Computed values

aluminum nitride, complex formed by a silicon-on-aluminum substitution and a titanium-on-aluminum substitution, charge -1, spin 3/2, about C1 symmetry, nucleus: Ti with 4 N at 2.07 to 2.24 Å, part of the defect and with the most spin by HSE06 (remark: transition-metal guests' couplings missed their lab check; much of the isotropic part may be the PAW potential's error; the orbital term is left out, and may be large) -> isotropic ⁴⁷Ti hyperfine coupling a 10.7 MHz
fluorinated bixbyite Y2O3(111) (3.1 bridging F/nm²) after adsorption of 3.1 HF/nm², 1.94 nm² cell by r2SCAN+rVV10 (remark: a rebuilt layer, which a real surface needn't reach; from a provisional projection) -> mean ICOHP of the intact back bonds to Y before the modification (surface O bonded to 1 H of the added atoms) -4.39 eV, mean ICOHP of the intact back bonds to Y after the modification (surface O bonded to 1 H of the added atoms) -2.37 eV